{"compound": "Cu", "space_group": "Fm-3m, no. 225", "system": "cleavage along a (111) plane doped with W at Cu sites, Γ_W = 4.52 nm⁻² (1 per 4 primitive 2D cells), cell charge q = 0, cleaved between atomic planes spaced by 2.06 Å", "method": "r²SCAN", "remark": "this method missed its lab check", "E_seg per W atom (bulk → relaxed cleavage surface, negative values weaken cohesion) [eV]": 0.34, "relative change in relaxed work of separation with respect to the pure crystal [%]": 7.7}